compound, system, method, remark, result
a-InGaZnO4 with OH coverage of 6.9 nm⁻², "O atom (in HMgO; bonded to H and Mg, and to Zn of the surface) of the adsorbed product of the step O-Mg(C5H5)* + H2O → O-Mg(OH)* + CpH (earlier: MgCp2 binds at O-H and loses Cp as CpH), adsorbed at an areal density of 0.86/nm²", r2SCAN ΔSCF on r2SCAN+rVV10 geometries, "not checked against measurements; one small patch, and a learned potential made the glass; the surface is metastable, as it has a lower form; the product may have lower forms", core-level O 1s binding-energy shift (relative to O bonded to 2 H in gaseous H2O) -3.79 eV; initial-state part of the O 1s shift (relative to O bonded to 2 H in gaseous H2O) -0.91 eV; final-state (screening) part of the O 1s shift (relative to O bonded to 2 H in gaseous H2O) -2.88 eV
α-cristobalite SiO2(101) surface with 4.9 single silanol groups per nm², "O atom (in C2H7O3Si; bonded to H and Si; accepting an H bond from O, donating an H bond to O) of the adsorbed product of the step O-Si(nPr)(OMe)2* + H2O → O-Si(OH)(OMe)2* + C3H8 (earlier: Si(nPr)(OMe)3 binds at O-H and loses OMe as MeOH), adsorbed at an areal density of 0.61/nm²", r2SCAN ΔSCF on r2SCAN+rVV10 geometries, not checked against measurements; the product may have lower forms, core-level O 1s binding-energy shift (relative to O bonded to 2 H in gaseous H2O) -1.39 eV; initial-state part of the O 1s shift (relative to O bonded to 2 H in gaseous H2O) 0.66 eV; final-state (screening) part of the O 1s shift (relative to O bonded to 2 H in gaseous H2O) -2.05 eV
"HfO2(-111) (monoclinic, clean surface)", "O atom (in HO2; bonded to H and O, and to Hf of the surface) of reacted H2O2 (split into HO2 (on Hf) and H (on O)), adsorbed at an areal density of 0.76/nm²", r2SCAN ΔSCF on r2SCAN+rVV10 geometries, "not checked against measurements; other products may be lower; less sure, as electrons probably drifted into a level that the hole pulls down", core-level O 1s binding-energy shift (relative to O bonded to H and O in gaseous H2O2) -2.11 eV; final-state (screening) part of the O 1s shift (relative to O bonded to H and O in gaseous H2O2) -2.94 eV
SiO2 on (110) silicon, O atom (bonded to 2 Si at 1.58 to 1.80 Å with an angle of 132°; 0.0 Å from the defect's centre; 5.8 Å into the amorphous SiO2 from the interface) at an O dangling bond (backed by one Si) (charge -1; 5.8 Å into the amorphous SiO2 from the interface) in a stack, HSE06 ΔSCF, atoms' shifts narrowly missed their lab check; one small model of the interface; atoms move off their sites, core-level O 1s binding-energy shift (relative to the mean line inside the amorphous SiO2 without the defect) -2.53 eV
Si4O5N2 on (001) silicon, O atom (bonded to 3 Si at 1.74 to 1.80 Å; 0.1 Å from the defect's centre; 3.0 Å into the amorphous Si4O5N2 from the interface) at an N vacancy (charge +1; 3.0 Å into the amorphous Si4O5N2 from the interface) in a stack, PBEsol ΔSCF on HSE06 geometries, atoms' shifts narrowly missed their lab check; one small model of the interface; atoms move off their sites, core-level O 1s binding-energy shift (relative to the same atom without the defect) 2.91 eV; initial-state part of the O 1s shift (relative to the same atom without the defect) 2.94 eV; final-state (screening) part of the O 1s shift (relative to the same atom without the defect) -0.03 eV